* MgZn$_3$Zr$_4$Rh$_4$ (space group I4mm, No. 107): r2SCAN+rVV10 DOS within ~0.4 eV of E$_F$ 0.581 states/eV per atom, ΔH$_{mix}$ relative to MgZrRh (P4/nmm) and ZnZrRh (P4/nmm) 0.160 meV/atom
* HgZnS$_2$ (space group I$\bar{4}$2d, No. 122), at a pressure of 4.5 GPa: GAM (remark: without LO-TO splitting) highest optical phonon frequency at Γ 317 cm⁻¹
* BaMg$_2$Au$_2$ (space group I4/mmm, No. 139): rev-vdW-DF2 DOS within ~0.2 eV of E$_F$ 0.435 states/eV per atom
* SrCaHgF6 (space group Imm2): PBEsol+D3(BJ) (remark: doubtful: it includes the strain energy of another functional's geometry) ΔH$_f$ -3.14 eV atom⁻¹
* Nb$_2$S$_5$ (space group C2/c, No. 15): vdW-DF3-opt2 hole effective mass (harmonic mean over directions) 0.532 m_e
* Pb$_4$Se$_5$S$_3$ (space group Cm, No. 8): rSCAN (remark: doubtful: it includes the strain energy of another functional's geometry) ΔH$_f$ -0.09 eV atom⁻¹
* In$_3$Ga$_3$As$_2$Sb$_4$ (space group Pmm2, No. 25): PBEsol ΔH$_f$ -0.11 eV atom⁻¹
* F1 Li2 Rb1 Te1 (space group P4/mmm, #123): HSE06 computed E$_{gap}$ 2.22 eV
* In$_2$GaAlAs$_3$P (space group Cm, No. 8), -2% biaxial strain parallel to (001): PBEsol lowest ω$_{opt}$(Γ) (< 0 if imaginary) 44.08 cm⁻¹
* Cd$_2$ZnSeTeS (space group Cc, No. 9): PET-MAD-S 1.6 (machine-learned potential) Hill-averaged shear modulus G$_H$ 18.24 GPa, VRH Young's modulus 48.88 GPa, max. Γ phonon freq. (computed cell) 291.3 cm⁻¹, ΔH$_{mix}$ relative to Cd$_2$ZnSeTe$_2$ (Cmc21) and Cd$_2$ZnSeS$_2$ (Cmc21) 11.02 meV/atom, Voigt-Reuss-Hill Poisson ratio ν$_{VRH}$ 0.340, polycrystalline longitudinal elastic wave velocity v$_l$ 3.743 km s⁻¹
* ScBiS$_3$ (space group R3c, No. 161), ε = +1.6% along [1$\bar{1}$00], all other strain components zero: r²SCAN lowest ω$_{opt}$(Γ) (< 0 if imaginary) 44.00 cm⁻¹
* MnFe2Co3 (space group P4/mmm): r²SCAN lowest ω$_{opt}$(Γ) (< 0 if imaginary) 157.6 cm⁻¹